DFT results

PbSrSn2O6 [P-6m2] (at 6 GPa) was studied in GGA-PBEsol, where its V/N equals 14.1 A^3/atom.
Within GGA-PBEsol, rutile-type SiO2 (ε_[100] = +3%, uniaxial) is found to have a unit-cell parameter c of 2.670 Å, a ρ of 4.171 g/cm3, a ⟨dNN⟩ of 1.766 Å, a shortest O nearest-neighbour distance of 1.766 Å, a longest O–X distance (X = first-shell neighbor) of 1.839 Å and a mean lateral strain ε_lat of -0.808 %. As measured, unstrained SiO2 (stishovite, P42/mnm) has c = 2.666 Å (296 K, X-ray diffraction) and a density of 4.28 g/cm³ (calculated from X-ray cell).
Within EAM (force field), B2 MgAg (biaxial ε∥ = +1.5%, (111) plane) is found to have a wavenumber of the lowest-lying optical phonon at the Brillouin zone centre (negative if imaginary) of 217.8 cm⁻¹.
ScGe2SbS5 [P3m1] was studied in rev-vdW-DF2, where its V/N equals 21.4 A^3/atom.
Within PET-MAD-S 1.6 (machine-learned potential), a sheet of WTe2 is found to have an average two-dimensional elastic modulus E2D of 65.93 N/m.
Within GGA-PBE, MnCuCd2 [P4/mmm, No. 123] (biaxial ε∥ = +1.2%, (001) plane) (remark: doubtful) is found to have a strain energy of 0.233 meV atom⁻¹.
Within MACE-MPA-0 (machine-learned potential), Mn3InC [Pm-3m, No. 221] is found to have a Hill-averaged shear modulus GH of 81.26 GPa, a Young's modulus (Voigt–Reuss–Hill average) of 204.5 GPa, an elastic constant C11 of 246.1 GPa, an elastic constant C12 of 88.53 GPa, an elastic constant C44 of 82.96 GPa and a Poisson's ratio (Hill) of 0.258.
ordered W0.5Mo0.5Te2 [P-6m2, No. 187] was studied in rev-vdW-DF2, where its V/N equals 25.4 A^3/atom.
Within GGA-PBE, Sc2PbZrO6 [Pmn21, No. 31] (ε_[100] = +1.5%, uniaxial) is found to have a harmonic average of the effective mass of holes over crystal directions of 2.048 m_0, a strain energy of 1.204 meV atom⁻¹ and an axial stress under uniaxial loading (tensile positive) of 2.225 GPa.
ordered W0.75Mo0.25Se2 [Pmm2, No. 25] (ε_[100] = +1.6%, uniaxial) was studied in rev-vdW-DF2, where its unit-cell parameter a equals 3.355 Å, its b equals 13.04 Å, its unit-cell parameter c equals 5.703 Å, its ρ equals 8.517 g/cm3, its ⟨dNN⟩ equals 2.540 Å and its shortest Mo nearest-neighbour distance equals 2.541 Å.
Within r²SCAN+rVV10, Ti2CrCN2 [P-3m1, No. 164] (biaxial ε∥ = -2.25%, (11-20) plane) is found to have a N(E) within ~0.2 eV of EF of 0.246 states/eV per atom, an electron spin polarization in an energy window around EF of -19.96 % and a largest local magnetic moment (spin contribution) of 2.522 μB.
pyrochlore La2Ti2O7 (biaxial ε∥ = +1%, (001) plane) was studied in GGA-PBEsol (remark: without LO-TO splitting), where its highest optical phonon frequency at Γ equals 707 cm⁻¹.